Calculated properties

GeP4Si2Zn (I-4, No. 82)
functional: PET-MAD-S 1.6 (machine-learned potential)
remark: doubtful: it relaxed to a cell whose proportions differ from the given one's by over 8%
E_f: -0.07 eV per atom

As2In3P (I-4m2, No. 119)
functional: DFT-LDA
lowest zone-centre optic mode frequency (negative when imaginary): 49.48 cm^-1